First-principles data

SmAu2Al2 (P4/nmm)
functional: r2SCAN
interband part of Im ε(ω) at a photon energy of 0.5 eV: 54
interband part of Im ε(ω) at a photon energy of 0.75 eV: 28
interband part of Im ε(ω) at a photon energy of 1 eV: 27
interband part of Im ε(ω) at a photon energy of 1.25 eV: 28
interband part of Im ε(ω) at a photon energy of 1.5 eV: 18
interband part of Im ε(ω) at a photon energy of 2 eV: 11

Y2Ni4ZnAs3 (P-4m2)
functional: r2SCAN
interband part of Im ε(ω) at a photon energy of 0.5 eV: 74
interband part of Im ε(ω) at a photon energy of 0.75 eV: 28
interband part of Im ε(ω) at a photon energy of 1 eV: 22
interband part of Im ε(ω) at a photon energy of 1.25 eV: 16
interband part of Im ε(ω) at a photon energy of 1.5 eV: 15
interband part of Im ε(ω) at a photon energy of 2 eV: 12

YAuGa2 (Cmcm)
functional: r2SCAN
interband part of Im ε(ω) at a photon energy of 0.5 eV: 26
interband part of Im ε(ω) at a photon energy of 0.75 eV: 19
interband part of Im ε(ω) at a photon energy of 1 eV: 29
interband part of Im ε(ω) at a photon energy of 1.25 eV: 36
interband part of Im ε(ω) at a photon energy of 1.5 eV: 32
interband part of Im ε(ω) at a photon energy of 2 eV: 24

Sc6Ir5Sn (Immm)
functional: r2SCAN
interband part of Im ε(ω) at a photon energy of 3 eV: 8.2
interband part of Im ε(ω) at a photon energy of 5 eV: 14

ScMg2Sn3 (Cmmm)
functional: r2SCAN
interband part of Im ε(ω) at a photon energy of 0.5 eV: 100
interband part of Im ε(ω) at a photon energy of 0.75 eV: 51
interband part of Im ε(ω) at a photon energy of 1 eV: 40
interband part of Im ε(ω) at a photon energy of 1.25 eV: 36
interband part of Im ε(ω) at a photon energy of 1.5 eV: 29
interband part of Im ε(ω) at a photon energy of 2 eV: 19

Y3C2 (R-3c)
functional: r2SCAN
interband part of Im ε(ω) at a photon energy of 3 eV: 8.4
interband part of Im ε(ω) at a photon energy of 5 eV: 5.2

La2Mo2C3 (C2/m)
functional: r2SCAN
interband part of Im ε(ω) at a photon energy of 0.5 eV: 54
interband part of Im ε(ω) at a photon energy of 0.75 eV: 41
interband part of Im ε(ω) at a photon energy of 1 eV: 29
interband part of Im ε(ω) at a photon energy of 1.25 eV: 29
interband part of Im ε(ω) at a photon energy of 1.5 eV: 23
interband part of Im ε(ω) at a photon energy of 2 eV: 15

Ca4IrZn3 (Pmm2)
functional: r2SCAN
interband part of Im ε(ω) at a photon energy of 0.5 eV: 77
interband part of Im ε(ω) at a photon energy of 0.75 eV: 38
interband part of Im ε(ω) at a photon energy of 1 eV: 29
interband part of Im ε(ω) at a photon energy of 1.25 eV: 22
interband part of Im ε(ω) at a photon energy of 1.5 eV: 15
interband part of Im ε(ω) at a photon energy of 2 eV: 11

NaMo3Se3 (P63/m)
functional: r2SCAN
interband part of Im ε(ω) at a photon energy of 0.5 eV: 0.00
interband part of Im ε(ω) at a photon energy of 0.75 eV: 0.00
interband part of Im ε(ω) at a photon energy of 1 eV: 0.01
interband part of Im ε(ω) at a photon energy of 1.25 eV: 0.10
interband part of Im ε(ω) at a photon energy of 1.5 eV: 4.3
interband part of Im ε(ω) at a photon energy of 2 eV: 4.3

HfReSi (P-62m)
functional: r2SCAN
interband part of Im ε(ω) at a photon energy of 3 eV: 19
interband part of Im ε(ω) at a photon energy of 5 eV: 12

NiPdPtCu (P4mm)
functional: r2SCAN
interband part of Im ε(ω) at a photon energy of 0.5 eV: 92
interband part of Im ε(ω) at a photon energy of 0.75 eV: 67
interband part of Im ε(ω) at a photon energy of 1 eV: 44
interband part of Im ε(ω) at a photon energy of 1.25 eV: 34
interband part of Im ε(ω) at a photon energy of 1.5 eV: 29
interband part of Im ε(ω) at a photon energy of 2 eV: 18

BaMg3Au (Pm-3m)
functional: r2SCAN
interband part of Im ε(ω) at a photon energy of 0.5 eV: 18
interband part of Im ε(ω) at a photon energy of 0.75 eV: 18
interband part of Im ε(ω) at a photon energy of 1 eV: 21
interband part of Im ε(ω) at a photon energy of 1.25 eV: 26
interband part of Im ε(ω) at a photon energy of 1.5 eV: 23
interband part of Im ε(ω) at a photon energy of 2 eV: 18

Ni2AgZn3 (P4/mmm)
functional: r2SCAN
interband part of Im ε(ω) at a photon energy of 3 eV: 12
interband part of Im ε(ω) at a photon energy of 5 eV: 7.5

ordered Sc3In0.5Al0.5 (P4/mmm)
functional: r2SCAN
interband part of Im ε(ω) at a photon energy of 0.5 eV: 53
interband part of Im ε(ω) at a photon energy of 0.75 eV: 37
interband part of Im ε(ω) at a photon energy of 1 eV: 30
interband part of Im ε(ω) at a photon energy of 1.25 eV: 33
interband part of Im ε(ω) at a photon energy of 1.5 eV: 28
interband part of Im ε(ω) at a photon energy of 2 eV: 15

ScCoGa2 (Cmcm)
functional: r2SCAN
interband part of Im ε(ω) at a photon energy of 3 eV: 13
interband part of Im ε(ω) at a photon energy of 5 eV: 10

BaIn4Sn3 (P4/mmm)
functional: r2SCAN
interband part of Im ε(ω) at a photon energy of 3 eV: 16
interband part of Im ε(ω) at a photon energy of 5 eV: 3.5

SrPdZn4 (Pmma)
functional: r2SCAN
interband part of Im ε(ω) at a photon energy of 3 eV: 7.5
interband part of Im ε(ω) at a photon energy of 5 eV: 4.2

HfZr2NiRh2Al3 (Amm2)
functional: r2SCAN
interband part of Im ε(ω) at a photon energy of 0.5 eV: 46
interband part of Im ε(ω) at a photon energy of 0.75 eV: 21
interband part of Im ε(ω) at a photon energy of 1 eV: 25
interband part of Im ε(ω) at a photon energy of 1.25 eV: 37
interband part of Im ε(ω) at a photon energy of 1.5 eV: 33
interband part of Im ε(ω) at a photon energy of 2 eV: 26

Sc5CCl8 (C2/m)
functional: r2SCAN
interband part of Im ε(ω) at a photon energy of 0.5 eV: 4.5
interband part of Im ε(ω) at a photon energy of 0.75 eV: 5.0
interband part of Im ε(ω) at a photon energy of 1 eV: 3.0
interband part of Im ε(ω) at a photon energy of 1.25 eV: 1.7
interband part of Im ε(ω) at a photon energy of 1.5 eV: 0.70
interband part of Im ε(ω) at a photon energy of 2 eV: 3.9

SrNiGa4 (Cmcm)
functional: r2SCAN
interband part of Im ε(ω) at a photon energy of 3 eV: 11
interband part of Im ε(ω) at a photon energy of 5 eV: 4.9

Pt2Au (I4/mmm)
functional: r2SCAN
interband part of Im ε(ω) at a photon energy of 0.5 eV: 97
interband part of Im ε(ω) at a photon energy of 0.75 eV: 69
interband part of Im ε(ω) at a photon energy of 1 eV: 53
interband part of Im ε(ω) at a photon energy of 1.25 eV: 39
interband part of Im ε(ω) at a photon energy of 1.5 eV: 29
interband part of Im ε(ω) at a photon energy of 2 eV: 19

Mg3AgZn (Pmmn)
functional: r2SCAN
interband part of Im ε(ω) at a photon energy of 0.5 eV: 59
interband part of Im ε(ω) at a photon energy of 0.75 eV: 48
interband part of Im ε(ω) at a photon energy of 1 eV: 34
interband part of Im ε(ω) at a photon energy of 1.25 eV: 30
interband part of Im ε(ω) at a photon energy of 1.5 eV: 43
interband part of Im ε(ω) at a photon energy of 2 eV: 18

Mg3RhIr2Ga3 (P-62m)
functional: r2SCAN
interband part of Im ε(ω) at a photon energy of 3 eV: 12
interband part of Im ε(ω) at a photon energy of 5 eV: 8.8

TaMnNi2 (P4/mmm)
functional: r2SCAN
interband part of Im ε(ω) at a photon energy of 0.5 eV: 25
interband part of Im ε(ω) at a photon energy of 0.75 eV: 29
interband part of Im ε(ω) at a photon energy of 1 eV: 30
interband part of Im ε(ω) at a photon energy of 1.25 eV: 33
interband part of Im ε(ω) at a photon energy of 1.5 eV: 36
interband part of Im ε(ω) at a photon energy of 2 eV: 29

Ag3Au12Sn (P4/mmm)
functional: r2SCAN
interband part of Im ε(ω) at a photon energy of 3 eV: 7.8
interband part of Im ε(ω) at a photon energy of 5 eV: 4.7

Ni2RuRh5 (I4/mmm)
functional: r2SCAN
interband part of Im ε(ω) at a photon energy of 0.5 eV: 129
interband part of Im ε(ω) at a photon energy of 0.75 eV: 99
interband part of Im ε(ω) at a photon energy of 1 eV: 81
interband part of Im ε(ω) at a photon energy of 1.25 eV: 55
interband part of Im ε(ω) at a photon energy of 1.5 eV: 47
interband part of Im ε(ω) at a photon energy of 2 eV: 32

Sr3Pt2Ge2 (Immm)
functional: r2SCAN
interband part of Im ε(ω) at a photon energy of 3 eV: 7.6
interband part of Im ε(ω) at a photon energy of 5 eV: 5.0

LaAuAl2 (Cmcm)
functional: r2SCAN
interband part of Im ε(ω) at a photon energy of 0.5 eV: 20
interband part of Im ε(ω) at a photon energy of 0.75 eV: 26
interband part of Im ε(ω) at a photon energy of 1 eV: 29
interband part of Im ε(ω) at a photon energy of 1.25 eV: 38
interband part of Im ε(ω) at a photon energy of 1.5 eV: 30
interband part of Im ε(ω) at a photon energy of 2 eV: 30

Sc3Pd (Pnma)
functional: r2SCAN
interband part of Im ε(ω) at a photon energy of 0.5 eV: 42
interband part of Im ε(ω) at a photon energy of 0.75 eV: 30
interband part of Im ε(ω) at a photon energy of 1 eV: 29
interband part of Im ε(ω) at a photon energy of 1.25 eV: 27
interband part of Im ε(ω) at a photon energy of 1.5 eV: 25
interband part of Im ε(ω) at a photon energy of 2 eV: 19

BaTaSe3 (P6_3/mmc)
functional: r2SCAN+rVV10
interband part of Im ε(ω) at a photon energy of 3 eV: 6.1
interband part of Im ε(ω) at a photon energy of 5 eV: 8.1

LaIrAl2 (Cmcm)
functional: r2SCAN
interband part of Im ε(ω) at a photon energy of 3 eV: 13
interband part of Im ε(ω) at a photon energy of 5 eV: 6.7

Mg6RhIn (R-3m)
functional: r2SCAN
interband part of Im ε(ω) at a photon energy of 0.5 eV: 69
interband part of Im ε(ω) at a photon energy of 0.75 eV: 38
interband part of Im ε(ω) at a photon energy of 1 eV: 35
interband part of Im ε(ω) at a photon energy of 1.25 eV: 33
interband part of Im ε(ω) at a photon energy of 1.5 eV: 38
interband part of Im ε(ω) at a photon energy of 2 eV: 22